Calculated properties

We ran a mean-field microkinetic model on rev-vdW-DF2 (worse than guessing on published processes) on thermal ALD of MoSi2 on Mo/Si-terminated tetragonal MoSi2(110) from Mo((CH3)3CN)2(N(CH3)2)2, then SiH3Cl (doses: 10 Pa for 2 s then 100 Pa for 10 s, with 5 s purges) (remark: this model missed its lab check; growth from the precursor alone may be false; the model has no sink for the precursor's carbon, so any that stays limits growth; saturation is unsure, as dense layers rebuild the surface; no growth of MoSi2, with solid SiC favoured; that may be false, as this functional puts deposition too far uphill; not yet steady) and found that its net growth per cycle of molybdenum at a deposition temperature of 400 °C is 0.0089 atoms/nm² and its net growth per cycle of silicon at a deposition temperature of 400 °C is 0.018 atoms/nm². When thermal ALD of Mo on Mo(110) from Mo(C6H6)2, then CH3CH(CH3)OH (doses: 10 Pa for 2 s then 100 Pa for 10 s, with 5 s purges) is calculated with a mean-field microkinetic model on RPBE//rev-vdW-DF2 (worse than guessing on published processes) (remark: this model missed its lab check; the model has no sink for the precursor's carbon, so any that stays limits growth; unlimited, CVD-like growth from an endless supply of gas, with solid Mo2C favoured; not yet steady), the net growth per cycle of molybdenum at a deposition temperature of 100 °C is 3.2 atoms/nm².